Compound, System, Theory, Remark, Result
low-density a-InGaZnO₄ (ρ = 5.53 g/cm³), "mean spectrum of 8 random O atoms, defect-free, melt-quenched sample 5, broadened by 1 eV, energy scale aligned to the experimental peak of ZnO", r2SCAN with half a core hole, not checked against measurements; a learned potential made the glass, peak cross-section of the O K-edge absorption (1st of 2 peaks) 1.01 Mb; peak cross-section of the O K-edge absorption (2nd of 2 peaks) 1.07 Mb
amorphous ternary oxide containing indium and gallium in a mole ratio of 3 to 1, "O atom (neighbours Ga at 1.95 Å (which has 6 O), In at 2.00 Å (4 O), In at 2.08 Å (5 O)), defect-free, melt-quenched sample 5, broadened by 1 eV, energy scale aligned to the experimental peak of ZnO", r2SCAN with half a core hole, not checked against measurements; a learned potential made the glass, peak cross-section of the O K-edge absorption (1st of 5 peaks) 0.67 Mb; peak cross-section of the O K-edge absorption (2nd of 5 peaks) 0.88 Mb; peak cross-section of the O K-edge absorption (3rd of 5 peaks) 0.75 Mb; peak cross-section of the O K-edge absorption (4th of 5 peaks) 0.78 Mb; peak cross-section of the O K-edge absorption (5th of 5 peaks) 0.53 Mb
amorphous In-Ga-Zn oxide (In:Ga:Zn = 1:4:1), "O atom (neighbours Ga at 1.91 Å (which has 5 O), In at 2.06 Å (5 O), In at 2.16 Å (6 O)), defect-free, quenched sample 3, 1 eV broadening, energy scale calibrated to ZnO's measured peak", LAK with a full core hole on r2SCAN geometries, not checked against measurements; a learned potential made the glass, peak cross-section of the O K-edge absorption (1st of 2 peaks) 0.85 Mb; peak cross-section of the O K-edge absorption (2nd of 2 peaks) 0.87 Mb
amorphous ternary oxide containing indium and gallium in a mole ratio of 2 to 1, "O atom (neighbours Ga at 1.82 Å (which has 4 O), In at 2.17 Å (6 O), Ga at 2.23 Å (6 O), In at 2.28 Å (6 O)), defect-free, quenched sample 5, rearranged to a lower-energy structure, broadened by 1 eV, energy axis aligned to the experimental ZnO peak", r2SCAN with half a core hole, not checked against measurements; a learned potential made the glass, peak cross-section of the O K-edge absorption (1st of 2 peaks) 1.35 Mb; peak cross-section of the O K-edge absorption (2nd of 2 peaks) 1.05 Mb
amorphous ternary oxide containing indium and gallium in a mole ratio of 1 to 2, "O atom (neighbours Ga at 1.79 Å (which has 4 O), Ga at 1.83 Å (4 O), In at 2.08 Å (5 O)), defect-free, melt-quenched sample 7, broadened by 1 eV, energy scale aligned to the experimental peak of ZnO", r2SCAN with a full core hole, not checked against measurements; a learned potential made the glass, peak cross-section of the O K-edge absorption (1st of 3 peaks) 1.16 Mb; peak cross-section of the O K-edge absorption (2nd of 3 peaks) 0.91 Mb; peak cross-section of the O K-edge absorption (3rd of 3 peaks) 0.43 Mb
amorphous oxide with a metal composition of In:Ga:Zn = 4:1:1, "O atom (neighbours Ga at 1.92 Å (which has 4 O), In at 2.13 Å (6 O), In at 2.30 Å (6 O), In at 2.34 Å (6 O)), defect-free, melt-quenched sample 6, broadened by 1 eV, energy scale aligned to the experimental peak of ZnO", r2SCAN with half a core hole, not checked against measurements; a learned potential made the glass, peak cross-section of the O K-edge absorption (1st of 2 peaks) 1.30 Mb; peak cross-section of the O K-edge absorption (2nd of 2 peaks) 1.09 Mb
amorphous ternary oxide containing gallium and zinc in a mole ratio of 2 to 1, "O atom (of a hydroxyl; neighbours Ga at 1.88 Å (which has 5 O), Zn at 1.90 Å (4 O); H at 0.989 Å; 0.99 Å from the defect) at interstitial H (charge +1; as a hydroxyl; nearest metals Ga at 2.4 Å, Zn at 2.5 Å, Zn at 2.6 Å, Ga at 2.7 Å and Ga at 3.0 Å), broadening = 1 eV, energy calibrated to expt. ZnO peak", r2SCAN with a full core hole, not checked against measurements; a learned potential made the glass; includes a lasting rearrangement of the glass, peak cross-section of the O K-edge absorption (1st of 2 peaks) 1.28 Mb; peak cross-section of the O K-edge absorption (2nd of 2 peaks) 0.82 Mb
amorphous ternary oxide containing indium and zinc in a mole ratio of 5 to 1, "O atom (neighbours In at 2.01 Å (which has 5 O), In at 2.08 Å (5 O), In at 2.09 Å (6 O)), defect-free, melt-quenched sample 1, broadened by 1 eV, energy scale aligned to the experimental peak of ZnO", r2SCAN with half a core hole, not checked against measurements; a learned potential made the glass, peak cross-section of the O K-edge absorption (1st of 3 peaks) 1.14 Mb; peak cross-section of the O K-edge absorption (2nd of 3 peaks) 1.05 Mb; peak cross-section of the O K-edge absorption (3rd of 3 peaks) 0.55 Mb
amorphous oxide with a metal composition of In:Ga:Zn = 2:1:2, "O atom (of a hydroxyl; neighbours Zn at 1.96 Å (which has 4 O), Zn at 1.96 Å (4 O), Zn at 2.19 Å (5 O); H at 0.978 Å; 0.98 Å from the defect) at interstitial H (charge +1; as a hydroxyl; nearest metals Zn at 2.4 Å, Zn at 2.5 Å, Zn at 2.5 Å, In at 2.6 Å and In at 3.0 Å), broadening = 1 eV, energy calibrated to expt. ZnO peak", r2SCAN with half a core hole, not checked against measurements; a learned potential made the glass; includes a lasting rearrangement of the glass, peak cross-section of the O K-edge absorption (1st of 3 peaks) 1.28 Mb; peak cross-section of the O K-edge absorption (2nd of 3 peaks) 1.49 Mb; peak cross-section of the O K-edge absorption (3rd of 3 peaks) 0.64 Mb
amorphous oxide with a metal composition of In:Ga:Zn = 2:1:3, "O atom (neighbours Zn at 2.06 Å (which has 6 O), In at 2.10 Å (5 O), Zn at 2.11 Å (5 O), In at 2.37 Å (6 O)), defect-free, melt-quenched sample 2, broadened by 1 eV, energy scale aligned to the experimental peak of ZnO", r2SCAN with a full core hole, not checked against measurements; a learned potential made the glass, peak cross-section of the O K-edge absorption (1st of 2 peaks) 0.89 Mb; peak cross-section of the O K-edge absorption (2nd of 2 peaks) 0.65 Mb
amorphous oxide with a metal composition of In:Ga:Zn = 3:1:1, "O atom (neighbours In at 2.12 Å (which has 5 O), In at 2.15 Å (5 O), In at 2.18 Å (6 O), In at 2.36 Å (6 O)), defect-free, melt-quenched sample 5, broadened by 1 eV, energy scale aligned to the experimental peak of ZnO", r2SCAN with a full core hole, not checked against measurements; a learned potential made the glass, peak cross-section of the O K-edge absorption (1st of 3 peaks) 1.19 Mb; peak cross-section of the O K-edge absorption (2nd of 3 peaks) 0.72 Mb; peak cross-section of the O K-edge absorption (3rd of 3 peaks) 0.37 Mb
amorphous ternary oxide containing indium and gallium in a mole ratio of 1 to 5, "O atom (neighbours Ga at 1.79 Å (which has 4 O), Ga at 1.82 Å (4 O); 3.7 Å from the defect) at an O vacancy (charge +2; the missing O was bonded to 4 Ga; nearest metals Ga at 2.2 Å, Ga at 2.2 Å, Ga at 2.5 Å, Ga at 2.7 Å and Ga at 3.5 Å), broadening = 1 eV, energy calibrated to expt. ZnO peak", r2SCAN with half a core hole, not checked against measurements; a learned potential made the glass, peak cross-section of the O K-edge absorption (1st of 3 peaks) 0.99 Mb; peak cross-section of the O K-edge absorption (2nd of 3 peaks) 1.10 Mb; peak cross-section of the O K-edge absorption (3rd of 3 peaks) 0.43 Mb